Calculated properties

crystal & case & functional & remark & binding energy of occupied level 20 (counted from the highest, with levels of like energy grouped) [eV] & binding energy of occupied level 21 (counted from the highest, with levels of like energy grouped) [eV] & binding energy of occupied level 22 (counted from the highest, with levels of like energy grouped) [eV] & binding energy of occupied level 23 (counted from the highest, with levels of like energy grouped) [eV] & binding energy of occupied level 24 (counted from the highest, with levels of like energy grouped) [eV] & binding energy of occupied level 25 (counted from the highest, with levels of like energy grouped) [eV] \\
\hline
gaseous GeF4(py) & name: tetrafluoro(pyridine)germanium & G0W0@ωB97X-D3(BJ)//ωB97X-D3(BJ) & not checked against measurements & 22.0 & 25.6 & 26.6 & 30.8 & 35.2 & 36.0 \\